Simulation summary

- Si3H8(ads) → SiH3SiHSiH3(ads) + H(ads) on TiSi(210) (Si termination, b < c < a setting): harmonic transition-state theory on r2SCAN+rVV10//rev-vdW-DF2 (remark: the same calculation in rev-vdW-DF2 missed its lab check on barriers; an adsorbate has partly split; it probably has a faster way to split) log10 of the forward rate constant in s⁻¹ at 200 °C 7.9, log10 of the forward rate constant in s⁻¹ at 300 °C 8.9, log10 of the forward rate constant in s⁻¹ at 400 °C 9.5
- first intermediate in the aqueous cleavage of the Ge-Ge bond of Ge(GeH3)F2-GeH3 (a cluster model of germanium) by HF2⁻, 3 further explicit waters, etchant at 1 mol/L, associative path; at this point: adduct: B3LYP-D4/C-PCM Ge–Ge_LG distance (LG: leaving group) 2.447 Å
- the gas-phase dissociative ionization e⁻ + GeCl3(acac) → GeCl3⁺ + acac + 2 e⁻, acac: acetylacetonato: ωB97M-V//ωB97X-D3(BJ) (remark: not checked against measurements) 0 K thermochemical threshold energy 11.46 eV
- gas-phase dissociative electron attachment e⁻ + SiMe2(OSiH3) → SiMe(OSiH3) + CH3⁻: PBE0-D3(BJ)//ωB97X-D3(BJ) (remark: not checked against measurements) 0 K thermochemical threshold energy 2.53 eV
- Sc,Nb-codoped polar orthorhombic ZrO2 (Pca2₁) with 3.12% Sc and 3.12% Nb on the cation sites, σ = 0, Zr30ScNbO64 SQS (one configuration), monodomain, direction 1 = longest axis, direction 3 = +P defined from the fluorite structure: r2SCAN+rVV10 e33^clamped-ion 0.66 C/m², internal-strain term of e33 -2.33 C/m², clamped-ion elastic constant C33 424 GPa
- an isolated pair of neutral Mg and Pt atoms, lowest electronic state found, relative to the separate atoms: scalar-relativistic r2SCAN (remark: not checked against measurements; lacks spin-orbit coupling, which matters here) potential energy of interaction with the atoms 0.9 Å apart 172.6 eV, potential energy of interaction with the atoms 1 Å apart 109.2 eV, potential energy of interaction with the atoms 1.1 Å apart 69.31 eV, potential energy of interaction with the atoms 1.2 Å apart 43.61 eV, potential energy of interaction with the atoms 1.3 Å apart 27.29 eV, potential energy of interaction with the atoms 1.4 Å apart 16.78 eV
- Si(100)-(2×1), with one F on each dimer atom, etch step (*Ge)(*Si)(*SiF)SiF + HF(g) → (*Si)(*SiF)SiF2 + *GeH (HF breaking the Si-Ge back bond; Ge in place of one of the site's Si neighbours), 1.18 nm² cell: r2SCAN+rVV10 (remark: not checked against measurements) E_ads of the reactant (negative if bound) -0.41 eV, ΔE_rxn from isolated reactants to product -0.66 eV
- a-InGaZnO (In:Ga:Zn = 1:1:2), O atom (of a hydroxyl; neighbours Ga at 1.89 Å (which has 4 O), Zn at 2.16 Å (3 O), In at 2.50 Å (6 O); H at 0.966 Å; 0.97 Å from the defect) at interstitial H (charge -1; as a hydroxyl; nearest metals Ga at 2.5 Å, Zn at 2.8 Å, In at 2.9 Å, Ga at 3.0 Å and Zn at 3.3 Å): r2SCAN ΔSCF (remark: a learned potential made the glass; metals trap two of the electrons, and in HSE06 such forms are almost never as stable as charge +1; includes a lasting rearrangement of the glass; without the cell's charged background, about 0.2 eV higher per unit of positive charge) ΔBE(O 1s) relative to the O mean in the defect-free film 1.61 eV